## MgAuAlS3 (space group R3m)
HSEsol results
calculated minimum vertical gap between the valence and conduction bands: 1.68 eV
volumetric mass density: 4.55 g/cm³

## La2ZrTiO4N2 (space group P21)
r²SCAN results
formation energy per atom: -3.0 eV atom⁻¹

## NaCaLa6Al12Th8Si12O20 (space group R-3m)
r²SCAN results
formation energy per atom: -2.2 eV atom⁻¹

## Ra2TiO4 (space group P21/c)
r²SCAN results
shear modulus: 29 GPa
elastic modulus: 75 GPa

## Li3Ga3Ge (space group P-4m2)
r²SCAN results
formation energy per atom: -0.3 eV atom⁻¹

## MgZn4O5 (space group P21)
r²SCAN, without spin-orbit coupling, over all directions results
conduction-band effective mass: 0.26 m₀

## Ho3Sc2Al4 (space group P63/mcm)
r²SCAN results
formation energy per atom: -0.4 eV atom⁻¹

## CuIn2PSe2 (space group I-4m2)
r²SCAN results
compression modulus: 63 GPa

## KAu11Ga20 (space group P4/mmm)
r²SCAN+rVV10 results
compression modulus: 88 GPa

## MgCu6Zn5 (space group P3m1)
r²SCAN results
volumetric mass density: 7.82 g/cm³
energy above the lowest-energy combination of other phases: 55 meV atom⁻¹
cohesive energy: 2.78 eV atom⁻¹
DOS at the Fermi level: 0.23 per eV per atom

## Zr2Sn (space group P63/mmc), spin-orbit: if heavy
the Boltzmann equation for a metal (r²SCAN, scaled by Ziman's formula, with PBEsol's spin-orbit correction) results
r2SCAN Ziman electron-phonon resistivity at 77 K, SOC-corrected where applicable: 8.07 uOhm cm

## Fe5O7 (space group F-43m)
r²SCAN+U results
total magnetic moment per atom: 1.2 Bohr magnetons per atom